We ran PBE+D3(BJ) on zinc hexafluorostannate (Pm) (+1% biaxial strain in the (100) plane) and found that its mean electron effective mass is 0.48 electron masses. When CoPtNi₄Cu₂ (P3m1) (at 7.5 GPa) is calculated with DFT-PBEsol, the density of states within about 0.4 eV of the Fermi level is 1.194 states/eV per atom, the spin polarisation near the Fermi level is -59.50 % and the largest spin moment on one atom is 1.679 μB. When lanthanum hexaboride (Pm3̄m) (at 6 GPa) is calculated with DFT-r2SCAN (remark: without LO-TO splitting), the highest zone-center phonon frequency is 1324 cm⁻¹. In the lab, LaB6 (Pm-3m) at ambient pressure shows a highest zone-centre phonon of 1262 cm⁻¹ (single crystal, A1g mode, highest of the Raman-active modes, Raman scattering). We ran DFT-PBE on a sheet of Sc₂Sb₂SeS₃Te₂ (remark: doubtful) and found that its electron affinity is 4.60 eV. When alpha-pentatantalum trisilicide (-1% biaxial strain in the (110) plane) is calculated with DFT-PBE, the lattice constant a is 6.545 Å, the lattice constant c is 11.81 Å, the density is 12.98 g/cm³, the mean distance to the nearest neighbour is 2.559 Å, the shortest distance from Ta to its first shell of neighbours is 2.554 Å and the longest distance from Ta to its first shell of neighbours is 3.194 Å. In experiments on unstrained Ta5Si3 (I4/mcm), the density is 13.06 g/cm³ (given as specific gravity). In experiments on unstrained Ta5Si3 (T1, tetragonal, I4/mcm), a = 9.88 Å. We ran DFT (LDA) on Tl₂ClI (R3̄m) and found that its volume is 33.7 Å³ per atom. When HgBr (I4/mmm) (+2.25% shear strain between [110] and [001]) is calculated with rev-vdW-DF2, the hole mass (harmonic mean over directions) is 0.700 m_e, the energy relative to the unstrained cell is 0.397 meV/atom and the shear stress is 0.184 GPa. When Na₂SeO (P6̄m2) is calculated with DFT-PBE, the density is 2.958 g/cm³, the mean distance to the nearest neighbour is 2.392 Å, the lattice constant a is 4.303 Å, the lattice constant c is 9.870 Å and the mean distance from the Na site to its 6 nearest neighbours is 2.786 Å.